Simulation summary

r²SCAN predicts that LaIrPF [P4/nmm] has an optical absorption per unit volume of a small spherical particle in water between 400 and 700 nm of 11 μm²/μm³ and an optical absorption per unit volume of a small spherical particle in water between 700 and 1350 nm of 3.9 μm²/μm³.
r²SCAN gives Ca2Cu2Ga [Immm] an optical absorption per unit volume of a small spherical particle in water between 400 and 700 nm of 34 μm²/μm³ and an optical absorption per unit volume of a small spherical particle in water between 700 and 1350 nm of 5.0 μm²/μm³.
r²SCAN predicts that Mg8Ir2In [Cm] has an optical absorption per unit volume of a small spherical particle in water between 400 and 700 nm of 16 μm²/μm³ and an optical absorption per unit volume of a small spherical particle in water between 700 and 1350 nm of 4.4 μm²/μm³.
r2SCAN+rVV10 predicts that PdPtTe4 [P2/m] has an optical absorption per unit volume of a small spherical particle in water between 400 and 700 nm of 15 μm²/μm³ and an optical absorption per unit volume of a small spherical particle in water between 700 and 1350 nm of 3.7 μm²/μm³.
r²SCAN gives BaLa2In3 [P4/mmm] an optical absorption per unit volume of a small spherical particle in water between 400 and 700 nm of 23 μm²/μm³ and an optical absorption per unit volume of a small spherical particle in water between 700 and 1350 nm of 4.8 μm²/μm³.
r²SCAN predicts that Ni3Zn2Ge [P-3m1] has an optical absorption per unit volume of a small spherical particle in water between 400 and 700 nm of 24 μm²/μm³ and an optical absorption per unit volume of a small spherical particle in water between 700 and 1350 nm of 8.1 μm²/μm³.
r²SCAN predicts that MgZrZnAl [Pmmm] has an optical absorption per unit volume of a small spherical particle in water between 400 and 700 nm of 15 μm²/μm³ and an optical absorption per unit volume of a small spherical particle in water between 700 and 1350 nm of 6.9 μm²/μm³.
r²SCAN predicts that Zr5Si2Sb2 [Cmce] has an optical absorption per unit volume of a small spherical particle in water between 400 and 700 nm of 14 μm²/μm³ and an optical absorption per unit volume of a small spherical particle in water between 700 and 1350 nm of 6.2 μm²/μm³.
r2SCAN+U gives CeO [Fm-3m] an optical absorption per unit volume of a small spherical particle in water between 400 and 700 nm of 46 μm²/μm³ and an optical absorption per unit volume of a small spherical particle in water between 700 and 1350 nm of 7.5 μm²/μm³.
r²SCAN gives Pd8AgAl2 [Immm] an optical absorption per unit volume of a small spherical particle in water between 400 and 700 nm of 18 μm²/μm³ and an optical absorption per unit volume of a small spherical particle in water between 700 and 1350 nm of 4.7 μm²/μm³.
r²SCAN gives Fe2CoGe [P4/mmm] an optical absorption per unit volume of a small spherical particle in water between 400 and 700 nm of 20 μm²/μm³ and an optical absorption per unit volume of a small spherical particle in water between 700 and 1350 nm of 5.0 μm²/μm³.
r²SCAN gives ScCoPdIn [F-43m] an optical absorption per unit volume of a small spherical particle in water between 400 and 700 nm of 20 μm²/μm³ and an optical absorption per unit volume of a small spherical particle in water between 700 and 1350 nm of 5.7 μm²/μm³.